{"formula": "Rb3BP2", "sg": "P42/mnm, no. 136", "xc": "r2SCAN+rVV10", "calculated E_g (direct) [eV]": 1.72}
{"formula": "RbAsCl6", "sg": "R-3, no. 148", "xc": "hybrid DFT (HSE06)", "calculated E_g (direct) [eV]": 2.46}